Pt2 S2 Se1 Te1 (space group Pmc2_1)
functional: r2SCAN+D4
ΔHf: -0.40 eV per atom

Ca1 Cd1 Pt1 (space group Pnma)
functional: r²SCAN
ΔHf: -0.79 eV per atom